DFT results

Calculations on Si at the Al position paired with Ti at the Al position (Si_Al–Ti_Al) in w-AlN (in its lowest form at each charge) with r2SCAN (remark: not checked against measurements) yield an Ω_rel for q = -1 with EF at the valence-band maximum of 5.2 Å³, a ΔV_rel (q = -1, EF = EC) of -1.5 Å³, a dE_f/dε_∥ ((001) biaxial strain, tension positive, charge state -1, EF = E_VBM) of -268 meV/%, a dE_f/dε for uniaxial stress ∥ [100] (ε > 0 in tension, q = -1, EF = E_VBM, min. over orientations) of -110 meV/% and a max. dE_f/dε over orientations (uniaxial stress ∥ [100], tensile ε > 0, q = -1, EF = E_VBM) of -78 meV/%.
With HSE06, we obtain for Y at the Hf position paired with a F interstitial (Y_Hf–F_i) in baddeleyite-type HfO2 (in its lowest form at each charge) (remark: not checked against measurements) an Ω_rel for q = -2 with EF at the valence-band maximum of 9.6 Å³, a ΔV_rel (q = -2, EF = EC) of 9.5 Å³, a dE_f/dε_∥ ((001) biaxial strain, tension positive, charge state -2, EF = E_VBM) of -158 meV/% and a strain coefficient of the formation energy for uniaxial stress along [100], tension positive, charge state q = -2, EF = VBM of -80 meV/%.
With HSE06, we obtain for Sr on Zr's site next to Ti on Zr's site in monoclinic ZrO2 (P21/c) (in its lowest form at each charge) (remark: not checked against measurements) an Ω_rel for q = -2 with EF at the valence-band maximum of 10.1 Å³, a ΔV_rel (q = -2, EF = EC) of 11.2 Å³, a dE_f/dε_∥ ((001) biaxial strain, tension positive, charge state -2, EF = E_VBM) of -177 meV/% and a strain coefficient of the formation energy for uniaxial stress along [100], tension positive, charge state q = -2, EF = VBM of -124 meV/%.
Calculations on C at the Al position paired with Ca at the Al position (C_Al–Ca_Al) in α-Al2O3 (in its lowest form at each charge) with r2SCAN (remark: not checked against measurements) yield an Ω_rel for q = -2 with EF at the valence-band maximum of 16.7 Å³, a ΔV_rel (q = -2, EF = EC) of 0.8 Å³, a dE_f/dε_∥ ((001) biaxial strain, tension positive, charge state -2, EF = E_VBM) of -698 meV/%, a dE_f/dε for uniaxial stress ∥ [100] (ε > 0 in tension, q = -2, EF = E_VBM, min. over orientations) of -347 meV/% and a max. dE_f/dε over orientations (uniaxial stress ∥ [100], tensile ε > 0, q = -2, EF = E_VBM) of -173 meV/%.
With HSE06, we obtain for N at the O position paired with N at the O position (N_O–N_O) in argutite (GeO2) (in its lowest form at each charge) (remark: not checked against measurements) an Ω_rel for q = +2 with EF at the valence-band maximum of 12.4 Å³, a ΔV_rel (q = +2, EF = EC) of 29.3 Å³, a dE_f/dε_∥ ((001) biaxial strain, tension positive, charge state +2, EF = E_VBM) of -262 meV/%, a dE_f/dε for uniaxial stress ∥ [100] (ε > 0 in tension, q = +2, EF = E_VBM, min. over orientations) of -93 meV/% and a max. dE_f/dε over orientations (uniaxial stress ∥ [100], tensile ε > 0, q = +2, EF = E_VBM) of -50 meV/%.
Calculations on a Ga interstitial (Ga_i) in wurtzite BeO (#186) (in the lowest form on its migration path) with HSE06 (remark: not checked against measurements) yield an Ω_rel for q = +3 with EF at the valence-band maximum of 16.7 Å³ and a ΔV_rel (q = +3, EF = EC) of 40.7 Å³.
With r2SCAN, we obtain for Sn on In's site next to a vacancy of P in zinc-blende InP (F-43m) (in its lowest form at each charge) an Ω_rel for q = +2 with EF at the valence-band maximum of 6.6 Å³, a ΔV_rel (q = +2, EF = EC) of 34.0 Å³, a dE_f/dε_∥ ((001) biaxial strain, tension positive, charge state +2, EF = E_VBM) of -26 meV/%, a dE_f/dε for uniaxial stress ∥ [110] (ε > 0 in tension, q = +2, EF = E_VBM, min. over orientations) of -14 meV/% and a max. dE_f/dε over orientations (uniaxial stress ∥ [110], tensile ε > 0, q = +2, EF = E_VBM) of -12 meV/%.
With DD-r²SCAN, we obtain for Au on Si's site next to interstitial Na in diamond cubic Si (Fd-3m) (in its lowest form at each charge) an Ω_rel for q = -1 with EF at the valence-band maximum of 17.1 Å³, a ΔV_rel (q = -1, EF = EC) of 19.9 Å³, a lower bound over defect orientations of the formation energy change per unit tensile biaxial strain in the (001) plane, charge -1, Fermi level at VBM of -136 meV/%, a max. slope of formation energy vs. (001) biaxial tensile strain across orientational variants of the defect, q = -1, EF = VBM of -130 meV/%, a dE_f/dε for uniaxial stress ∥ [110] (ε > 0 in tension, q = -1, EF = E_VBM, min. over orientations) of -96 meV/% and a max. dE_f/dε over orientations (uniaxial stress ∥ [110], tensile ε > 0, q = -1, EF = E_VBM) of -31 meV/%.